DFT results

When the intermediate in the aqueous cleavage of the Si-C bond of Si(OH)F2-CH2SiH3 (a cluster model of SiC or SiCO) by OH⁻ with N(CH3)4⁺ (3 further explicit waters, etchant at 1 mol/L, its parts already together, associative path; at this point: adduct) is calculated with B3LYP-D4/C-PCM, the Si–C distance to the leaving group is 1.876 Å.